First-principles data

We ran hybrid DFT (HSE06) on the zirconium-silicon pair (Zr_Hf–Si_Hf) in monoclinic HfO2 (charge +1, spin 1/2, about C1 symmetry, nucleus: Hf with 7 O at 2.02 to 2.39 Å, 2.07 Å from the atom with the most spin) and found that its net spin on the atom (in its Voronoi cell) is -0.015 electrons, its net s spin on the atom (in its PAW sphere) is -0.001 electrons, its net p spin on the atom (in its PAW sphere) is -0.001 electrons and its net d spin on the atom (in its PAW sphere) is -0.014 electrons.
When the beryllium interstitial (Be_i) in Si (charge +1, spin 1/2, about D3d symmetry, nucleus: Si with 4 Si at 2.35 to 2.37 Å, 4.47 Å from the atom with the most spin, mean of 6 alike) is calculated with PBEsol on HSE06 geometries, the net spin on the atom (in its Voronoi cell) is 0.007 electrons.
We ran DD-PBE0 on HSE06 geometries on the nitrogen-titanium pair (N_i–Ti_Si) in 4H-SiC (4H polytype, charge 0, spin 1/2, on the quasi-cubic site of Si, about Cs symmetry, nucleus: Si with 1 N at 1.67 Å and 3 C at 1.85 to 1.86 Å, 1.67 Å from the atom with the most spin) and found that its net spin on the atom (in its Voronoi cell) is 0.004 electrons.
We ran r²SCAN on HSE06 geometries on La on Hf's site next to W on Hf's site in HfZrO4 [Pc] (polar orthorhombic phase, Hf and Zr in alternate (001) planes, charge -1, spin 1, about C1 symmetry, nucleus: Zr with 7 O at 2.03 to 2.26 Å, 3.45 Å from the atom with the most spin) and found that its net spin on the atom (in its Voronoi cell) is 0.007 electrons.
We ran r²SCAN on HSE06 geometries on Ca on Al's site next to Y on Al's site in alpha-Al2O3 [R-3c] (charge 0, spin 1/2, about C1 symmetry, nucleus: O with 2 Al at 1.84 to 1.91 Å, 1 Y at 2.10 Å and 1 Ca at 2.23 Å, 2.26 Å from the atom with the most spin) and found that its net spin on the atom (in its Voronoi cell) is 0.270 electrons.
We ran hybrid DFT (HSE06) on the hydrogen-hydrogen pair (H_i–H_i) in rutile TiO2 (charge 0, spin 1, about C1 symmetry, nucleus: Ti with 6 O at 1.99 to 2.04 Å, 7.49 Å from the atom with the most spin) and found that its net spin on the atom (in its Voronoi cell) is 0.711 electrons, its net s spin on the atom (in its PAW sphere) is 0.006 electrons, its net p spin on the atom (in its PAW sphere) is 0.006 electrons and its net d spin on the atom (in its PAW sphere) is 0.691 electrons.
When the iron interstitial (Fe_i) in Ge (at the measured lattice, charge +1, spin 3/2, about C3v symmetry, nucleus: Ge with 4 Ge at 2.43 to 2.44 Å, 4.99 Å from the atom with the most spin) is calculated with DD-PBE0 on HSE06 geometries, the net spin on the atom (in its Voronoi cell) is 0.023 electrons.
We ran PBEsol on HSE06 geometries on the phosphorus-phosphorus pair (P_In–P_In) in InP (charge +1, spin 1/2, about C1 symmetry, nucleus: P with 3 P at 2.18 to 2.26 Å, part of the defect, 2.63 Å from the atom with the most spin) (remark: this charge is never the stable one) and found that its net spin on the atom (in its Voronoi cell) is 0.199 electrons.
We ran hybrid DFT (HSE06) on the nitrogen-nitrogen pair (N_i–N_i) in AlN (charge -1, spin 1/2, about C1 symmetry, nucleus: Al with 5 N at 1.90 to 2.00 Å, 1.91 Å from the atom with the most spin) and found that its net spin on the atom (in its Voronoi cell) is 0.007 electrons, its net s spin on the atom (in its PAW sphere) is 0.001 electrons, its net p spin on the atom (in its PAW sphere) is 0.004 electrons and its net d spin on the atom (in its PAW sphere) is 0.003 electrons.
When Hf on La's site next to a vacancy of La in hexagonal La2O3 [P-3m1] (charge -3, spin 1/2, about C1 symmetry, nucleus: La with 7 O at 2.32 to 2.76 Å, 6.77 Å from the atom with the most spin) is calculated with hybrid DFT (HSE06) (remark: not fully relaxed; probably depends on the cell's size), the net spin on the atom (in its Voronoi cell) is 0.005 electrons, the net d spin on the atom (in its PAW sphere) is 0.003 electrons and the net f spin on the atom (in its PAW sphere) is 0.002 electrons.
We ran DD-PBE0 on HSE06 geometries on Ag on Si's site in zinc-blende SiGe [F-43m] (an ordered alloy, charge -2, spin 1/2, about C1 symmetry, nucleus: Ag with 4 Ge at 2.44 to 2.49 Å, part of the defect, 2.49 Å from the atom with the most spin) and found that its net spin on the atom (in its Voronoi cell) is 0.145 electrons.
When technetium at the silicon position (Tc_Si) in beta-Si3N4 (charge +1, spin 1, about Cs symmetry, nucleus: Si with 4 N at 1.72 to 1.73 Å, 3.0 Å from the atom with the most spin, mean of 2 alike) is calculated with DD-PBE0 on HSE06 geometries, the net spin on the atom (in its Voronoi cell) is 0.011 electrons.
When gold at the magnesium position (Au_Mg) in MgO (charge +1, spin 1, about Oh symmetry, nucleus: Au with 6 O at 2.17 Å, part of the defect and with the most spin) is calculated with hybrid DFT (HSE06), the net spin on the atom (in its Voronoi cell) is 0.915 electrons, the net s spin on the atom (in its PAW sphere) is -0.026 electrons, the net p spin on the atom (in its PAW sphere) is -0.027 electrons and the net d spin on the atom (in its PAW sphere) is 0.948 electrons.
We ran PBEsol on HSE06 geometries on the oxygen-titanium pair (O_i–Ti_Zr) in monoclinic ZrO2 [P21/c] (charge -1, spin 1/2, about C1 symmetry, nucleus: Zr with 7 O at 2.06 to 2.28 Å, 3.2 Å from the atom with the most spin) (remark: this charge is never the stable one) and found that its net spin on the atom (in its Voronoi cell) is -0.004 electrons.
We ran r²SCAN on HSE06 geometries on Sn on P's site in zinc-blende GaP [F-43m] (charge +1, spin 1, about C3v symmetry, nucleus: Ga with 3 P at 2.32 to 2.34 Å and 1 Sn at 2.64 Å, 2.64 Å from the atom with the most spin, mean of 3 alike) (remark: the ground state is unsure) and found that its net spin on the atom (in its Voronoi cell) is 0.134 electrons.
When the iron-arsenic pair (Fe_Ga–As_N) in GaN (charge 0, spin 5/2, about C3v symmetry, nucleus: Fe with 3 N at 1.95 Å and 1 As at 2.30 Å, part of the defect and with the most spin) is calculated with PBEsol on HSE06 geometries, the net spin on the atom (in its Voronoi cell) is 3.662 electrons.
We ran hybrid DFT (HSE06) on Fe on Hf's site in HfSiO4 [I41/amd] (charge +1, spin 7/2, about C1 symmetry, nucleus: Si with 4 O at 1.60 to 1.66 Å, 3.32 Å from the atom with the most spin) and found that its net spin on the atom (in its Voronoi cell) is -0.012 electrons, its net s spin on the atom (in its PAW sphere) is -0.005 electrons, its net p spin on the atom (in its PAW sphere) is -0.011 electrons and its net d spin on the atom (in its PAW sphere) is 0.001 electrons.
We ran r²SCAN on HSE06 geometries on Os on C's site in C [Fd-3m] (charge -1, spin 1/2, about C3v symmetry, nucleus: C with 4 C at 1.51 to 1.55 Å, 3.82 Å from the atom with the most spin, mean of 3 alike) and found that its net spin on the atom (in its Voronoi cell) is 0.024 electrons.